| crystal | space group | theory | volume [Å^3/atom] |
|---|---|---|---|
| TiNbN<sub>2</sub> | P4/mmm, no. 123 | PBE | 10.2 |